First-principles data

low-density amorphous InGaZnO₄ (5.24 g/cm³), Ga atom (bonded to 4 O; 3.05 Å from the defect) at interstitial H (charge +1; as a hydroxyl; nearest metals In at 2.4 Å, In at 2.6 Å, Ga at 2.9 Å, Ga at 3.0 Å and Zn at 3.2 Å)
functional: DFT (r2SCAN)
remark: such values missed their lab check; a learned potential made the glass
quadrupole coupling C_Q of ⁷¹Ga: 11.7 MHz
field-gradient asymmetry η: 0.53